Computed values

formula  symmetry  theory  result
hexagonal MnZrAs  P-62m, hexagonal  r2SCAN  Zr 4d electron count per atom (filled states) 3.3; barycentre of the filled part of the Zr 4d band referenced to the Fermi energy -2.60 eV; Mn 3d electron count per atom (filled states) 5.7; barycentre of the filled part of the Mn 3d band referenced to the Fermi energy -2.69 eV; As 4s electron count per atom (filled states) 1.5; barycentre of the filled part of the As 4s band referenced to the Fermi energy -12.45 eV
monoclinic SnAu6CuBa2  C2/m, monoclinic  r2SCAN  Ba 5p electron count per atom (filled states) 6.0; barycentre of the filled part of the Ba 5p band referenced to the Fermi energy -14.18 eV; Cu 3d electron count per atom (filled states) 9.8; barycentre of the filled part of the Cu 3d band referenced to the Fermi energy -2.70 eV; Au 5d electron count per atom (filled states) 9.8; barycentre of the filled part of the Au 5d band referenced to the Fermi energy -4.53 eV
KPbB5O9  P21/c  r2SCAN  K 3p electron count per atom (filled states) 6.0; mean energy of the filled potassium 3p states measured from the valence band edge -11.15 eV; Pb 6s electron count per atom (filled states) 1.9; mean energy of the filled lead 6s states measured from the valence band edge -4.87 eV; Pb 6p electron count per atom (filled states) 0.8; mean energy of the filled lead 6p states measured from the valence band edge -2.71 eV
tetragonal TiHfAs  P4/nmm, tetragonal  r2SCAN  As 4p electron count per atom (filled states) 3.8; barycentre of the filled part of the As 4p band referenced to the Fermi energy -4.59 eV
CsRb2F3  Immm  r2SCAN  Cs 5p electron count per atom (filled states) 5.9; mean energy of the filled cesium 5p states measured from the valence band edge -5.28 eV; Rb 4p electron count per atom (filled states) 6.0; mean energy of the filled rubidium 4p states measured from the valence band edge -7.73 eV; F 2p electron count per atom (filled states) 5.8; mean energy of the filled fluorine 2p states measured from the valence band edge -0.53 eV
monoclinic PuRb2O3  C2/m, monoclinic  r2SCAN+U  O 2p electron count per atom (filled states) 4.9; mean energy of the filled oxygen 2p states measured from the valence band edge -2.42 eV
tetragonal Sn4AuCr  P4/mcc, tetragonal  r2SCAN  Sn 5p electron count per atom (filled states) 2.5; barycentre of the filled part of the Sn 5p band referenced to the Fermi energy -3.31 eV
tetragonal Ru2Mg2As  P4/mbm, tetragonal  r2SCAN  Ru 4d electron count per atom (filled states) 7.7; barycentre of the filled part of the Ru 4d band referenced to the Fermi energy -2.44 eV; As 4s electron count per atom (filled states) 1.6; barycentre of the filled part of the As 4s band referenced to the Fermi energy -12.56 eV; As 4p electron count per atom (filled states) 3.6; barycentre of the filled part of the As 4p band referenced to the Fermi energy -5.03 eV